First-principles data

## low-density amorphous structure of InGaZnO4 at 5.53 grams per cubic centimetre, Zn atom (bonded to 4 O; 2.45 Å from the defect) at an O vacancy holding two H (charge +2; as one H on metal and a hydroxyl; the missing O was bonded to 2 In and 1 Zn; nearest metals In at 2.1 Å, In at 2.1 Å, Zn at 2.6 Å, Zn at 3.6 Å and Zn at 3.6 Å)
LAK on r2SCAN geometries results
remark: such values missed their lab check; a learned potential made the glass; the sign means little, as η is near 1
electric quadrupole interaction constant C_Q(⁶⁷Zn): -20.5 MHz